Simulation summary

At the hybrid DFT (HSE06) level, Sr₂SiO₄ (space group No. 11) (remark: without LO-TO splitting) shows a top optical phonon of 924 cm-1.
At the DFT (r2SCAN) level, TiCo₂Al₂ (space group No. 139) (at 4 gigapascals) (remark: doubtful; without LO-TO splitting) shows a top optical phonon of 343 cm-1.
According to DFT (PBEsol), Sn5SSe2Te2 (space group R3m) (remark: without LO-TO splitting) has a top optical phonon of 193 cm-1.
According to DFT (r2SCAN), NiAs-type AuSn (uniaxial [0001] strain of -0.5%) (remark: without LO-TO splitting) has a top optical phonon of 162 cm-1.
According to hybrid DFT (HSE06), Mn₂GaSi (space group No. 123) (remark: doubtful; without LO-TO splitting) has a top optical phonon of 214 cm-1.
According to PET-MAD-S 1.6 (machine-learned potential), Cu₂HgGeTe₂SSe (space group No. 8) (uniaxial [001] strain of +1.2%) (remark: without LO-TO splitting) has a top optical phonon of 294 cm-1.
According to SevenNet-l3i5 (machine-learned potential), SrAgIn₂Ge (space group No. 107) (remark: without LO-TO splitting) has a top optical phonon of 190 cm-1.
According to DFT (r2SCAN), Ta₂O₅ (space group No. 12) (+1% equibiaxial strain in (100)) (remark: without LO-TO splitting) has a top optical phonon of 990 cm-1.
According to DFT (PBEsol), hcp Co (space group P63/mmc) (+2% uniaxial strain along [1-100]) (remark: without LO-TO splitting) has a top optical phonon of 266 cm-1.
At the SOGGA level, ordered PbSe₀.₅Te₀.₅ (space group No. 129) (+0.8% equibiaxial strain in (001)) (remark: without LO-TO splitting) shows a top optical phonon of 124 cm-1.
At the DFT (r2SCAN) level, HfRuIrAl (space group F-43m) (remark: without LO-TO splitting) shows a top optical phonon of 286 cm-1.
At the DFT (PBEsol) level, 15R-SiC (space group No. 160) (uniaxial [112̄0] strain of +0.8%) (remark: without LO-TO splitting) shows a top optical phonon of 920 cm-1. In experiments on unstrained SiC (15R, R3m), the highest zone-centre phonon is 965 cm⁻¹ (Raman).
At the DFT (PBEsol) level, Mn₃Sn (space group No. 225) (remark: not the ground state; without LO-TO splitting) shows a top optical phonon of 258 cm-1.
At the HSE06+D3 level, ordered HgBr₁.₅I₀.₅ (space group No. 8) (remark: without LO-TO splitting) shows a top optical phonon of 254 cm-1.
At the HSE12 level, Ag₃As (space group No. 59) (remark: without LO-TO splitting) shows a top optical phonon of 146 cm-1.
At the PET-MAD-S 1.6 (machine-learned potential) level, monoclinic Cu₂GeS₃ (uniaxial [001] strain of -0.8%) (remark: without LO-TO splitting) shows a top optical phonon of 388 cm-1.